Calculated properties

- VZr5C6 (C2/m), -2.25% biaxial strain in the (001) plane: r²SCAN electronic DOS in a window of about ±0.4 eV centered on the Fermi energy 0.254 states/eV per atom, elastic strain energy 21.66 meV per atom, mean in-plane normal stress in the tension-positive convention -12.76 GPa